crystal & case & method & remark & energy relative to Ab Ba stacking [meV per unit cell] & interlayer distance between facing atomic planes [angstrom] \\
\hline
antiparallel bilayer of boron phosphide midway between Ab Ba and Ab Cb stacking & stacking written from the bottom layer up, anion sites capitalized & r2SCAN+rVV10 & not checked against measurements & -16.19 & 3.877 \\